First-principles data

trigonal Y2Al3BN6 (P3m1) | DFT-PBE | calculated energy gap: 1.17 eV
orthorhombic HfIrSi2 (Pmn2_1) | DFT-r2SCAN | mean density of states in a window of roughly ±0.2 eV centred on EF: 0.368 states/eV per atom